According to DD-RSH-CAM, Ti2FePdSb2 in No. 122 has a computed band gap E_g of 0.9 eV.